According to r²SCAN, La6Ag5Zn (No. 71) has an E_form of -0.27 eV per atom. At the r²SCAN level, Hf4AuC2Sb (No. 187) shows an E_form of -0.80 eV per atom. At the r2SCAN+U level, Tl2MgNiF6 (No. 225) shows an E_form of -2.63 eV per atom. According to r²SCAN, HfCoRh4Zn2 (No. 123) has an E_form of -0.56 eV per atom. At the r2SCAN+rVV10 level, InGeF3 (No. 11) shows an E_form of -2.06 eV per atom. According to r²SCAN, TlCa2TaO6 (No. 146) has an E_form of -2.67 eV per atom. According to r²SCAN, MgPt7In2P2 (No. 139) has an E_form of -0.59 eV per atom. According to r²SCAN, LaRhAl4Ge2 (No. 123) has an E_form of -0.69 eV per atom. According to r²SCAN, W6Fe7 (R-3m) has an E_form of 0.13 eV per atom. According to r²SCAN, HfVB2 (No. 38) has an E_form of -0.77 eV per atom. According to r2SCAN+rVV10, Sr4SnAt4 (C2/m) has an E_form of -1.39 eV per atom. According to r2SCAN+rVV10, Ga2Te2Se (Cc) has an E_form of -0.46 eV per atom. At the r2SCAN+rVV10 level, Ba4CeS6 (No. 167) shows an E_form of -2.37 eV per atom. According to r²SCAN, Ni4RhPd4 (No. 139) has an E_form of 0.03 eV per atom. According to r2SCAN+rVV10, Np(PO4)F2 (No. 59) has an E_form of -2.95 eV per atom. According to r²SCAN, ordered VW0.25Mo0.75 (No. 47) has an E_form of -0.12 eV per atom. According to r²SCAN, Y2Co2Te (No. 194) has an E_form of -0.74 eV per atom. At the r²SCAN level, TaNbMo3 (C2/m) shows an E_form of -0.10 eV per atom. According to r2SCAN+rVV10, LiBaAuS2 (P2/c) has an E_form of -1.44 eV per atom. At the r²SCAN level, LaNi6Zn6 (No. 71) shows an E_form of -0.25 eV per atom. At the r2SCAN+rVV10 level, BaAg2ThI8 (No. 2) shows an E_form of -1.14 eV per atom. At the r²SCAN level, Sr2Ag3RuO6 (No. 12) shows an E_form of -1.47 eV per atom. At the r²SCAN level, double perovskite LiLa2ReO6 shows an E_form of -2.86 eV per atom. At the r²SCAN level, LaPd4Sn2 (No. 140) shows an E_form of -0.74 eV per atom. According to r²SCAN, Ba3Mg7Ga4 (C2/m) has an E_form of -0.26 eV per atom. At the r²SCAN level, Rb2Hg3ZnF12 (R-3m) shows an E_form of -1.92 eV per atom. At the r²SCAN level, ScIrPtZn (No. 47) shows an E_form of -0.90 eV per atom. According to r²SCAN, Ni8As2P (Immm) has an E_form of -0.21 eV per atom. According to r²SCAN, Li4Cu3CrO8 (No. 166) has an E_form of -1.56 eV per atom. At the r²SCAN level, Fe2TaIn (Fm-3m) shows an E_form of 0.04 eV per atom. At the r²SCAN level, Na4Ge2S5 (No. 2) shows an E_form of -1.04 eV per atom. At the r2SCAN+rVV10 level, K3TlNp2Se6 (No. 12) shows an E_form of -1.46 eV per atom.